First-principles data

scalar-relativistic CCSD(T) run on pair of neutral Cs and Ta atoms in vacuum, collision: head-on, energy: CM frame, electronic state: lowest found (remark: not checked against measurements; lacks spin-orbit coupling, which matters here) finished: turning-point distance for a collision energy of 1 eV = 2.407 Å, turning-point distance for a collision energy of 30 eV = 1.603 Å, turning-point distance for a collision energy of 100 eV = 1.292 Å
scalar-relativistic PBE0 run on an isolated pair of neutral Ca and Ge atoms, lowest electronic state found, head-on collision, by centre-of-mass energy (remark: not checked against measurements) finished: turning-point distance for a collision energy of 1000 eV = 0.525 Å, turning-point distance for a collision energy of 3000 eV = 0.3573 Å
scalar-relativistic MP2 run on an isolated pair of neutral Ti and Pt atoms, lowest electronic state found, head-on collision, by centre-of-mass energy (remark: not checked against measurements) finished: turning-point distance for a collision energy of 300 eV = 0.852 Å, turning-point distance for a collision energy of 1000 eV = 0.636 Å, turning-point distance for a collision energy of 3000 eV = 0.4543 Å
scalar-relativistic PBE0 run on pair of neutral B and Au atoms in vacuum, collision: head-on, energy: CM frame, electronic state: lowest found (remark: not checked against measurements) finished: turning-point distance for a collision energy of 1000 eV = 0.427 Å, turning-point distance for a collision energy of 3000 eV = 0.2794 Å
scalar-relativistic r2SCAN run on pair of neutral He and Ir atoms in vacuum, collision: head-on, energy: CM frame, electronic state: lowest found (remark: not checked against measurements; lacks spin-orbit coupling, which matters here) finished: turning-point distance for a collision energy of 1 eV = 1.636 Å, turning-point distance for a collision energy of 3 eV = 1.310 Å, turning-point distance for a collision energy of 10 eV = 1.089 Å, turning-point distance for a collision energy of 30 eV = 0.887 Å, turning-point distance for a collision energy of 100 eV = 0.661 Å
scalar-relativistic CCSD(T) run on pair of neutral Na and Zn atoms in vacuum, collision: head-on, energy: CM frame, electronic state: lowest found (remark: not checked against measurements) finished: turning-point distance for a collision energy of 1000 eV = 0.4327 Å, turning-point distance for a collision energy of 3000 eV = 0.2852 Å
scalar-relativistic CCSD(T) run on an isolated pair of neutral Si and Ta atoms, lowest electronic state found, head-on collision, by centre-of-mass energy (remark: not checked against measurements; lacks spin-orbit coupling, which matters here) finished: turning-point distance for a collision energy of 10 eV = 1.533 Å, turning-point distance for a collision energy of 100 eV = 1.038 Å
scalar-relativistic MP2 run on pair of neutral V and In atoms in vacuum, collision: head-on, energy: CM frame, electronic state: lowest found (remark: not checked against measurements) finished: turning-point distance for a collision energy of 1 eV = 2.089 Å, turning-point distance for a collision energy of 3 eV = 1.914 Å, turning-point distance for a collision energy of 30 eV = 1.393 Å, turning-point distance for a collision energy of 100 eV = 1.098 Å, turning-point distance for a collision energy of 300 eV = 0.836 Å, turning-point distance for a collision energy of 1000 eV = 0.606 Å